DFT results

RPBE gives Pt/Ru(0001), 300 °C, 5000 Pa (remark: counted from water less hydrogen) an energy of O* of 2.26 eV.

PBE gives Ir(111)-supported Cu3Pd at 150 °C under a pressure of 100 Pa (remark: counted from water less hydrogen) an energy of O* of 0.67 eV.